Calculated properties

| Compound | Symmetry | System | Method | E_strained − E_unstrained [meV atom⁻¹] | Average in-plane stress (tensile positive) [GPa] |
|---|---|---|---|---|---|
| As3In6PSb2 | P3m1 | -3.6% biaxial strain in the (0001) plane | GGA-PBE | 27.61 | -3.955 |